At the HSE06 on r2SCAN geometries level, an O atom (bonded to 4 In at 2.13 to 2.35 Å) in amorphous multicomponent oxide with In, Ga and Zn cations in a mole ratio of 4:1:1 (defect-free, melt-quenched sample 5) (remark: such values missed their lab check; a learned potential made the glass; the sign means little, as η is near 1) shows an oxygen-17 quadrupolar coupling C_Q of -2.81 MHz. At the rev-vdW-DF2 level, the reaction WOF4* + Si* → WOF3* + SiF* on Si-terminated tetragonal WSi2(112) precovered with 12.9 O per nm² (lateral cell area: 1.24 nm²) (remark: this method missed its lab check on clean surfaces' barriers; the surface itself rearranges; it may split as it lands; the layer rearranges into a higher form than its reference, and a lower one may exist; the barrier may be too high, as the path starts above the reactants' lowest state; may include a further rebuilding of the surface) shows a ΔE‡ from the separately adsorbed reactants of 2.65 eV. According to rev-vdW-DF2, an ordered monolayer of the alkyne C8H6 (R-C≡CH → RCC* + ½ H2, R = phenyl) on unmodified gold (111) (3.43 molecules per square nanometre, with 1 in the computational cell) (remark: this kind of calculation missed its lab check; without the herringbone reconstruction) has a monolayer thickness (top atom of the uncoated surface to top atom of the molecules, excluding H) of 6.1 Å. At the DFT-r2SCAN level, Cu segregant at the Σ3 (112)[1-10] STGB in bcc W (1 solute atom per 0.74 nm²) (remark: not checked against measurements) shows a surface segregation energy from a substitutional site in bulk W, solute left at its as-cleaved site (negative if bound) of -1.46 eV. According to DFT-PBEsol, an anatase-phase TiO2/ZrO2 superlattice with (100) interfaces (sublayers of 2 and 2 cation planes, respectively, stress-free P2/c structure) (remark: not checked against measurements) has a lowest zone-center optical phonon frequency of the 48-atom cell without LO-TO splitting of 32 cm⁻¹ and a highest zone-centre optical phonon frequency in the 48-atom cell without LO-TO splitting of 828 cm⁻¹. At the rev-vdW-DF2 level, BHF2 adsorbed on Rh(100) (remark: this method missed its lab check on binding energies; some starts fell apart, so it may be short-lived) shows a harmonic Gibbs free energy of adsorption at 10 Pa and 200 °C of 0.91 eV, a harmonic Gibbs free energy of adsorption at 10 Pa and 300 °C of 1.11 eV and a harmonic Gibbs free energy of adsorption at 10 Pa and 400 °C of 1.30 eV. According to r2SCAN on r2SCAN+rVV10 geometries, a surface N atom (bonded to 2 H and Al, and to Si of the adsorbate; donating an H bond to N; 0.2 Å above the adsorbate-free surface's top heavy atom; one of 2 alike) beside intact adsorbed SiH2Cl2 on NH2/H-terminated AlN(10-10) (one NH2 on each top-layer Al, one H on each top-layer N) (surface coverage 1.08 nm⁻²) (remark: partly dissociated, with a bond stretched by over 18%) has a ground-state q_Bader(N) of -1.68 e, a Bader charge of N with the core hole (hole charge included) of -1.47 e and a spread of initial-state N 1s binding-energy shifts over like sites (maximum minus minimum) of 0.05 eV. According to DFT-r2SCAN, a pair made of La incorporated on the Hf sublattice and N incorporated on the O sublattice in o-HfO2 (Pca21) (charge +2, at a 3-fold site of O, C1 symmetry, atom: the defect's N, with 2 O, 2 Hf and 1 La as neighbours) has an on-site IFC along the stiffest principal axis (rest of the lattice fixed) of 29.9 eV/Å², a middle eigenvalue of the on-site force-constant matrix with all other atoms held fixed of 21.5 eV/Å² and a minimum principal value of the onsite force-constant tensor Φ_ii (all other atoms clamped) of 11.2 eV/Å². At the r2SCAN+rVV10 level, an unsupported w-AlN(10-10) film (P6_3mc, 6 cation layers) (unpassivated slab, 3×2 in-plane supercell, 1 La in place of Al per 92 Å², dopants mid-slab) (remark: not checked against measurements) shows a mean change on doping in the bond vectors of cation layer 1, counted from the surface, mean of both faces of 0.03 Å, a mean change on doping in the bond vectors of cation layer 2, counted from the surface, mean of both faces of 0.04 Å and a mean change on doping in the bond vectors of cation layer 3, counted from the surface, mean of both faces of 0.09 Å. At the r2SCAN-D4/SMD//B3LYP-D4 with no outer waters level, the aqueous conversion of [Zr(C6H12NO3)(OH)(H2O)] (distorted octahedral, singlet, ligand bound by 3 alcohol O and 1 amine N) to [Zr(C6H12NO3)(OH)] (trigonal bipyramidal, singlet, ligand bound by 3 alcohol O and 1 amine N) (balanced by liquid water; ligand, in any protonation state: triethanolamine) (remark: not checked against measurements) shows a standard free energy change ΔG° at 25 °C of -2.9 kJ mol⁻¹. At the LAK on r2SCAN geometries level, a Ga atom (bonded to 4 O; to 5 O without the defect; 2.38 Å from the defect) at an O vacancy with two H 2.1 and 4.1 Å away (charge +2; as one H on metal and a hydroxyl; the missing O was bonded to 1 In and 2 Ga; the metals nearest to the vacant site are Ga at 2.4 Å, In at 2.5 Å, Ga at 2.6 Å, In at 3.2 Å and In at 3.3 Å) in amorphous multicomponent oxide with In, Ga and Zn cations in a mole ratio of 3:2:1 (remark: such values missed their lab check; a learned potential made the glass) shows a ⁷¹Ga quadrupolar coupling constant C_Q of 21.1 MHz. At the ωB97M-V/C-PCM//B3LYP-D4 level, the aqueous cleavage of the Si-As bond of SiH2(OH)-AsH2 (a cluster model of arsenic-doped silicon) by F⁻ with NH4⁺ (3 more waters included explicitly, 1 mol dm⁻³ etchant with its components already associated, proceeds associatively) (remark: this method missed its lab check; the change with temperature is unreliable) shows a base-10 logarithm of the per-bond Eyring rate in s⁻¹ at 80 °C and a pre-associated etchant concentration of 1 mol L⁻¹ of 5.8. According to LAK on r2SCAN geometries, an H atom (neighbours Ga at 1.80 Å (which has 4 O), In at 1.96 Å (5 O), In at 2.10 Å (5 O); nearest O at 2.40 and 2.40 Å) at interstitial H (charge -1; as H on metal; nearest metals Ga at 1.8 Å, In at 2.0 Å, In at 2.1 Å, Ga at 3.0 Å and Ga at 3.6 Å) in amorphous ternary oxide containing indium and gallium in a mole ratio of 1 to 2 (remark: such values missed their lab check, which had only other elements; a learned potential made the glass; usually not the lowest form at this charge; the sign means little, as η is near 1) has a ²H C_Q of 0.047 MHz and an EFG asymmetry parameter η of 0.93. According to ωB97M-V//ωB97X-D3(BJ), the gas-phase dissociation MgCpCl⁺ → MgCl + Cp⁺ (remark: not checked against measurements) has a ΔE_diss(0 K) of 3.14 eV. At the r2SCAN+rVV10 level, one H2 molecule in vitreous Na2Si2O5 (at one cell's bottleneck, in a ring of 2 Na, 3 Si and 5 O atoms, centred 1.74 Å from the nearest atom of the undisturbed glass, closest contact H to O 2.01 Å) (remark: a learned potential made the glass; bonds of the glass change) shows a site-to-site jump distance across the barrier of 6.1 Å, a maximum displacement of any glass atom between the initial and final states of the hop of 2.1 Å, a hopping barrier for that one jump from its shallower minimum, using coarser settings of 0.31 eV and a single-hop migration barrier from the deeper site (coarser settings) of 0.72 eV. According to transition-state theory with Eckart tunneling on r2SCAN-D4//ωB97X-D3(BJ), the gas-phase ligand exchange WOF4 + SiH2I2 → WOF3I + SiH2FI (remark: not checked against measurements) has a log10 rate constant (cm3 molecule-1 s-1, 100 °C, high-P limit) of -22.8, a log10 rate constant (cm3 molecule-1 s-1, 200 °C, high-P limit) of -21.1, a log10 rate constant (cm3 molecule-1 s-1, 300 °C, high-P limit) of -20.0 and a log10 rate constant (cm3 molecule-1 s-1, 400 °C, high-P limit) of -19.2. According to DFT-PBEsol, HfO2:Er (Pca2₁, 6.25% cation-site substitution, 1.56% of O sites vacant for charge balance) ((001) film with ε_xx = ε_yy = -2% in the film plane, one Hf30Er2O63 SQS supercell, homogeneous reversal via space group Pbcm, O atoms traversing the cation planes) (remark: the same calculation in r2SCAN+rVV10 missed its lab check; real films switch at far lower fields) has a theoretical intrinsic coercivity from the steepest slope of the polarization-reversal path, forward of 21.5 MV/cm and an intrinsic coercive field from the maximum slope of the switching path, backward of 21.6 MV/cm. At the r2SCAN+rVV10 level, the K interstitial in orthorhombic Sb2S3 shows a potassium Bader net charge at a total defect charge of +1 of 0.75 e. According to binary-encounter-Bethe (BEB) theory on G0W0 levels//ωB97X-D3(BJ), gaseous OsMe4 (name: tetramethylosmium) (remark: not checked against measurements) has a Maxwellian electron-impact ionization rate coefficient at T_e = 2 eV of 1.4e-15 m³/s, a Maxwellian electron-impact ionization rate coefficient at T_e = 3 eV of 8e-15 m³/s, a Maxwellian electron-impact ionization rate coefficient at T_e = 5 eV of 4e-14 m³/s and a Maxwellian electron-impact ionization rate coefficient at T_e = 10 eV of 1.8e-13 m³/s. According to HSE06 on r2SCAN geometries, an O atom (bonded to 1 Ga and 3 Zn at 1.88 to 2.23 Å) in amorphous In-Ga-Zn oxide (In:Ga:Zn = 1:3:2) (defect-free, quenched sample 6) (remark: such values missed their lab check; a learned potential made the glass) has an oxygen-17 quadrupolar coupling C_Q of 3.75 MHz. At the ωB97M-V/SMD//B3LYP-D4 level, the intermediate in the aqueous cleavage of the Si-O bond of Si(OH)3-OH by F⁻ (2 further explicit waters, etchant at 1 mol/L, associative path; at this point: adduct) shows a Wiberg bond index of the Si–O bond to the leaving group of 0.56, an IAO charge on the central Si atom of 1.91 e, an intrinsic atomic orbital (IAO) charge of the departing oxygen of -0.91 e and a bond order (Wiberg) of the new Si–F linkage of 0.46. According to DFT-r2SCAN, Ag incorporated on the Ir sublattice in IrO2 (P42/mnm) has a partial charge on silver from Bader analysis of 1.22 e, an atomic magnetic moment of silver of 0 Bohr magnetons, a trace of the relaxation volume tensor of 4.8 Å³ and a minimum Ag-O distance of 2.01 Å. According to DFT-r2SCAN, V_N near the Al2O3/Al0.25Ga0.75N(0001) interface (3.5 Å deep in Al0.25Ga0.75N from interface 2, the N-polar (000-1) face of Al0.25Ga0.75N in contact with Al2O3, 4-fold Ga coordinated) (remark: one site in one model; the same calculation in HSE06 missed its lab check) has a Hubbard U of the defect level, U_eff, with q = +1 as the middle charge state of 2.34 eV and a Hubbard U of the defect level, U_eff, with q = 0 as the middle charge state of 0.06 eV. At the binary-encounter-Bethe (BEB) theory on G0W0 levels//ωB97X-D3(BJ) level, gaseous Nb(NH2)5 (name: pentaamidoniobium) (remark: not checked against measurements) shows a total ionization cross section at an incident electron energy of 10 eV of 0.567 Å², a total ionization cross section at an incident electron energy of 12 eV of 2.04 Å², a total ionization cross section at an incident electron energy of 15 eV of 4.63 Å², a total ionization cross section at an incident electron energy of 20 eV of 9.20 Å², a total ionization cross section at an incident electron energy of 30 eV of 15.2 Å² and a total ionization cross section at an incident electron energy of 50 eV of 20.0 Å². According to DFT-r2SCAN, Te on As's site at the perfect screw dislocation in GaAs (F-43m) (Burgers vector 1/2⟨110⟩, line along ⟨110⟩, core structure: glide set, reconstructed with a double period, one defect per 16.0 Å of line) has a nearest-neighbor distance of Te at the dislocation core, charge state +1 of 2.67 Å, a Loewdin partial charge of the tellurium atom at the dislocation core, for overall defect charge +1 of 0.23 e, a separation between the most favourable binding site and the centre of the dislocation core in charge state +1 of 3.1 Å and an excess Voronoi volume of its most stable site in the clean dislocation core, for charge state +1 of 5.4 %. At the DD-PBE0 on HSE06 geometries level, a pair made of La incorporated on the Hf sublattice and Ti incorporated on the Hf sublattice in HfSiO4 (I41/amd) (charge +1, spin 1, about C1 symmetry, nucleus: O with 1 Si at 1.65 Å and 2 Hf at 2.15 to 2.30 Å, 2.23 Å from the atom with the most spin) shows an isotropic hyperfine interaction with the oxygen-17 nucleus of -26.8 MHz, an anisotropic part b of the ¹⁷O hyperfine interaction (A∥ = a_iso + 2b) of -25.1 MHz, a ¹⁷O quadrupolar coupling constant C_Q of 3.62 MHz and a Voronoi spin population of the atom of 0.295 electrons. At the DFT-HSE06 level, Ru incorporated on the Sb sublattice in orthorhombic Sb2Se3 (4c Wyckoff site, 5 Se neighbors, mean distance 2.84 Å) (remark: this charge state isn't settled) shows a nearest-neighbour Ru–Se distance, charge state +2 of 2.28 Å, a Ru off-site displacement, q = +2 of 0.48 Å, a nearest-neighbour Ru–Se distance, charge state +1 of 2.33 Å, a Ru off-site displacement, q = +1 of 0.36 Å, a nearest-neighbour Ru–Se distance, charge state 0 of 2.39 Å and a Ru off-site displacement, q = 0 of 0.27 Å. At the DFT-HSE06 level, In_Hf near the a-HfO2/a-InGa3Zn2O8 interface (at a depth of 2.2 Å in amorphous HfO2 from interface 2, 6-fold coordinated by O) (remark: one site in one model; a metastable level; the glass itself may hold the carrier; this method missed its lab check) shows an energy of the vertical 0 → -1 charge transition level measured from the valence band edge of amorphous InGa3Zn2O8 of 2.53 eV, an E_rel (q: 0 → -1, after the vertical transition) of 1.58 eV and a configuration coordinate displacement ΔQ for the 0/-1 transition of 5.7 amu^½ Å. At the PBE0-D3(BJ)/SMD//B3LYP-D4 level, the aqueous cleavage of the Ge-Ge bond of Ge(OGeH3)(GeH3)2-GeH3 (a cluster model of germanium under its native oxide) by F⁻ (reactants plus 3 explicit H2O, etchant conc. 1 M, direct non-adduct route) (remark: this method missed its lab check) shows a ΔG of the reactant complex vs. separated reactants (25 °C) of 28.8 kJ mol⁻¹, a G(intermediate) − G(separated reactants) at 25 °C (bond broken, new group on the center) of 119.6 kJ mol⁻¹, a free energy of the Ge–O bond-forming/H-transfer transition state TS2 at 25 °C relative to the reactants at infinite separation of 143.4 kJ mol⁻¹ and a ΔG_PC relative to isolated reactants (T = 25 °C) of 69.1 kJ mol⁻¹. According to harmonic transition-state theory on rev-vdW-DF2, the elementary reaction Al(CH3)2BrCl(ads) + ZrBr3(ads) → Zr(CH3)Br3(ads) + Al(CH3)BrCl(ads) on the Al-terminated (110) surface of ZrAl3 (D0_23) (remark: this method missed its lab check on barriers; further bonds break past the saddle) has a log₁₀(k_1/s⁻¹), forward step, per site with θ = 1 for each adsorbed reactant, T = 200 °C of -2.0, a log₁₀(k_1/s⁻¹), forward step, per site with θ = 1 for each adsorbed reactant, T = 300 °C of 0.5, a log₁₀(k_1/s⁻¹), forward step, per site with θ = 1 for each adsorbed reactant, T = 400 °C of 2.2 and a 300 °C reverse rate constant per site at unit coverages, log10(k/s⁻¹) of -6.4. At the r2SCAN+rVV10 level, a surface Si atom (bonded to H and 3 Si, and to Ni of the adsorbate; 0.2 Å below the adsorbate-free surface's top heavy atom) beside the adsorbed product of the step Si-H* + Ni(iPr-amd)2 → Si-Ni(iPr-amd)* + HiPr-amd (iPr-amd = N,N'-diisopropylacetamidinato) on Si(100)-(2×1), with one H on each dimer atom (coverage 0.85 per nm²) (remark: the product may have lower forms) shows a bond distance R(Si–H) of 1.60 Å, a shortest Si–Si bond of 2.32 Å, a largest bond length d(Si–Si) of 2.33 Å and a Si–Ni bond length to the adsorbate of 2.37 Å. At the r2SCAN+rVV10 on rev-vdW-DF2 geometries level, an ordered monolayer of the amine C4H11N (R-NH2 → RNH2*, R = butyl) on unmodified platinum (111) (4.28 molecules per square nanometre, with 2 in the computational cell) (remark: this kind of calculation missed its lab check; such changes were mostly too negative) shows a ΔΦ of -3.48 eV.